## copper gallium selenide (space group Pmn2₁), (100) in-plane biaxial strain of -1%
LDA results
electronic DOS in a window of about ±0.2 eV centered on the Fermi energy: 0.047 states/eV per atom
strain energy: 1.672 meV/atom
avg. in-plane stress (+ = tension): -1.246 GPa